Simulation summary

Calculations on Cu3SbSe4 [P-43m, #215] with HISS yield a DOS within ~0.4 eV of E_F of 0.127 states/eV per atom. Calculations on neutral antisite Ta on the As sublattice (Ta_As) (next to 4 As, 4 Ta and 1 V) in TaVSi2As2 [P4mm, #99] (24-atom cell) with r²SCAN yield a DOS within ~0.4 eV of E_F of 0.292 states/eV per atom. With r²SCAN, we obtain for a neutral Pd vacancy (V_Pd) (site 3 of 4) in PtPd9Zn2 [P4/mmm, #123] (48-atom cell) a mean outward NN displacement Δr around the defect of -0.055 Å and a maximum change in position of a host atom of 0.088 Å. Calculations on HfO2 [Pbcn, #60] with LDA yield a calculated E_g of 4.5 eV. Experimentally, HfO2 (phase not stated) has a band gap of 5.6 eV (approximate, gate dielectric). With r²SCAN+D3(BJ)-ATM+SOC, we obtain for Cd substituting for Mg in Ca2MgPt4Al3 [P-4m2] (1 in 4) a DOS within ~0.4 eV of E_F of 0.389 states/eV per atom. Calculations on the (001) surface plane of TiSiO4 [P2_1/c, #14] (9.5 Å film) with HISS yield an electron affinity χ of 3.6 eV. With PBEsol, we obtain for the (100) surface plane of Au2Ag [Pnma, #62] (11.6 Å film) (remark: doubtful: the k-mesh, or the interpolation on it, may be too coarse) a workfunction of 4.8 eV. With r²SCAN, we obtain for a (010) thin film of MnB4 (about 11 Å thick) a spin polarisation of the electronic states near the Fermi level of 7.72 % and a largest local magnetic moment (spin contribution) of 1.762 μ_B. With HSE06, we obtain for MnNiCl6 [P-31m] a calculated widest band gap in the vicinity of the Fermi level of 1.876 eV, a calculated E_gap (HOMO-LUMO) of 1.876 eV and a largest local magnetic moment (spin contribution) of 3.268 μ_B. Calculations on the (001) surface of Mg3PdZn [C2/m] (11.3 Å film) with MS-B86bl yield a DOS within ~0.2 eV of E_F of 0.431 states/eV per atom. With r²SCAN, we obtain for BaMnRhP2 [I-4m2, #119] a DOS within ~0.4 eV of E_F of 0.551 states/eV per atom. Calculations on MgLaPdAg [R3m, #160] with HSE06 yield a DOS within ~0.2 eV of E_F of 0.415 states/eV per atom and an average electron speed at the Fermi level of 6.409 10⁵ m/s. Calculations on neutral antisite La on the Ti sublattice (La_Ti) in La2ZrTiO7 [Imma, #74] (44-atom cell) with r²SCANh yield a calculated widest band gap in the vicinity of the Fermi level of 3.575 eV, a calculated E_gap (HOMO-LUMO) of 0.629 eV, a net spin magnetization integrated over the cell of 1 μ_B and a largest local magnetic moment (spin contribution) of 0.346 μ_B. Calculations on Hf2GaN [P6_3/mmc, #194] with r²SCAN yield a DOS within ~0.2 eV of E_F of 0.288 states/eV per atom. Calculations on the (010) surface of AuCoS2 [P2/c] (13.2 Å film) with r²SCAN+rVV10 yield a workfunction of 5.1 eV. Calculations on MoCo2Ni [Fmmm] with r²SCAN yield a Debye temperature Θ_D from the average sound velocity of 526.6 K.